Computed values

Compound	Space group	Method	N(E_F) with SOC [per eV per atom]	Spin-orbit-corrected cohesive energy E_coh [eV atom⁻¹]
ordered Hf₀.₅Zr₀.₅Cu₃	Pmm2, #25	r2SCAN	0.54	4.51